Computed values

Crystal, Space group, Case, Functional, Remark, Result
HfSiC2(11-20), P3m1, 5.0 Å film, DFT-PBE, -, work function 3.58 eV
Sn2Hf2Se3S5, Cm, "sheet, 2 layers", r2SCAN+rVV10, doubtful, electron affinity 6.33 eV
GeTiO4, Cmmm, "(100) surface, 9.7 Å film", rigid-ion Morse (force field), -, surface energy 1.90 J/m2
Zr2IrAuSn2, R3m, -, DFT-PBE, doubtful: it includes the strain energy of another functional's geometry, formation energy -0.72 eV/atom
BaTeS2, P-42_1m, -, SevenNet-0 (machine-learned potential), -, elastic constant C44 3.88 GPa; highest zone-centre vibration of the computed cell 265.4 cm⁻¹; Poisson's ratio (Hill average) 0.396; longitudinal speed of sound in a polycrystal 2.708 km/s; transverse speed of sound in a polycrystal 1.126 km/s; elastic Debye temperature 123.3 K
MoVS2Se2, P3m1, "v_V⁰ defect, 24-atom cell, from the pure elements", PBE+D3(BJ), -, formation energy 4.25 eV
InGaZnO4 (indium gallium zinc oxide), R3m, "V_O⁰ defect (next to 1 Ga and 3 In), 28-atom cell, from the pure elements", DFT-PBE, doubtful: it includes the strain energy of another functional's geometry, formation energy 4.14 eV
CaIn2Si2, P2, "Ge substituting for Si (5-fold site), 1 in 12", DFT-PBEsol, -, lattice constant a 4.350 Å; lattice constant b 7.167 Å; lattice constant c 4.362 Å; mean distance from the doped site to its 5 nearest neighbours 2.780 Å; change in volume per atom 0.240 %
argutite (germanium(IV) oxide), -, "Ag_Ge defect, 25% Ag", DFT-PBE, -, lattice constant a 4.610 Å; lattice constant c 2.963 Å; mean distance from the doped site to its 6 nearest neighbours 2.053 Å; change in volume per atom 7.591 %
AgI, Fm-3m, "Zn substituting for Ag, 1 in 16", DFT (LDA), -, substitution energy 0.02 eV
Sc2YN3(0 1 0), Immm, 4.7 Å film, SevenNet-0 (machine-learned potential), -, surface energy 1.03 J/m2
CuAgF4(0 0 1), P2_1/c, 5.7 Å film, DFT-PBE, -, ionization energy 6.98 eV